First-principles data

Q: What does PET-MAD-S 1.6 (machine-learned potential) give for MgIrLi2 [I4/mmm]?
A: The elastic stiffness constant C11 is 75.80 GPa, the elastic stiffness constant C12 is 116.4 GPa, the elastic stiffness constant C13 is 43.90 GPa, the elastic stiffness constant C33 is 76.15 GPa and the elastic stiffness constant C44 is 39.32 GPa.

Task: estimate the MACE-MPA-0 (machine-learned potential) result for VRhAu [I4mm, tetragonal].
Answer: elastic stiffness constant C11 142.1 GPa, elastic stiffness constant C12 163.8 GPa, elastic stiffness constant C13 134.6 GPa, elastic stiffness constant C33 147.0 GPa and elastic stiffness constant C44 66.62 GPa

Task: estimate the DFT (r2SCAN) result for TaFe3 [Pm-3m, cubic] (remark: doubtful).
Answer: elastic stiffness constant C11 19.15 GPa, elastic stiffness constant C12 310.5 GPa and elastic stiffness constant C44 -150.4 GPa

Task: estimate the DFT (PBEsol) result for Mn2Zr2CSn2 [I4/mmm, tetragonal] (remark: doubtful: the cell is unstable against strain in DFT).
Answer: elastic stiffness constant C11 -26.33 GPa, elastic stiffness constant C12 -43.41 GPa, elastic stiffness constant C13 -16.07 GPa, elastic stiffness constant C33 274.7 GPa and elastic stiffness constant C44 35.70 GPa

Q: What does PET-OMat-S (machine-learned potential) give for UAuP2 [I4/mmm]?
A: The elastic stiffness constant C11 is 81.79 GPa, the elastic stiffness constant C12 is 199.9 GPa, the elastic stiffness constant C13 is 85.78 GPa, the elastic stiffness constant C33 is 141.0 GPa and the elastic stiffness constant C44 is 0.57 GPa.

Task: estimate the PET-OMat-S (machine-learned potential) result for MnAg2Sn [Fm-3m, cubic].
Answer: elastic stiffness constant C11 72.25 GPa, elastic stiffness constant C12 88.69 GPa and elastic stiffness constant C44 36.05 GPa

Q: What does SevenNet-0 (machine-learned potential) give for LiHfPd2 [Fm-3m]?
A: The elastic stiffness constant C11 is 108.6 GPa, the elastic stiffness constant C12 is 120.6 GPa and the elastic stiffness constant C44 is 19.49 GPa.

Task: estimate the DFT (PBEsol) result for Ac2SeTeBr2 [P-3m1, trigonal] (remark: doubtful: the cell is unstable against strain in DFT).
Answer: elastic stiffness constant C11 69.89 GPa, elastic stiffness constant C12 95.44 GPa, elastic stiffness constant C13 22.51 GPa, elastic stiffness constant C33 61.83 GPa and elastic stiffness constant C44 14.42 GPa

Q: What does DFT (PBEsol) give for TaTi5Co2 [P-4m2] (remark: doubtful: the cell is unstable against strain in DFT)?
A: The elastic stiffness constant C11 is 215.2 GPa, the elastic stiffness constant C12 is 138.7 GPa, the elastic stiffness constant C13 is 123.2 GPa, the elastic stiffness constant C33 is 259.2 GPa and the elastic stiffness constant C44 is -0.70 GPa.